Formula & System & Method & Remark & Result \\
\hline
clean Si(001)-2×1 & reaction AsH2C(CH3)3(g) → AsHC(CH3)3* + H* (dissociative adsorption) at neighbouring atoms of two dimers in one row (bare Si and bare Si), 2.36 nm² cell & r²SCAN+rVV10 & not checked against measurements & adsorption energy before reaction (negative if bound) -1.50 eV \\
(101) surface of α-cristobalite SiO2 with 4.9 F/nm² & etch step (*O)SiF3 + H(g) → *O• + SiHF3(g) (H• breaking the last Si-O back bond, from the Si side; once the site has reacted with 2 HF), surface unit cell of 1.63 nm² & r²SCAN+rVV10 & not checked against measurements & adsorption energy before reaction (negative if bound) -0.04 eV; net reaction energy including product desorption, relative to the separated reactants 2.00 eV; reaction energy from the separated reactants to the adsorbed products, before desorption 1.57 eV; energy of the desorbed gaseous product relative to its adsorbed state 0.43 eV \\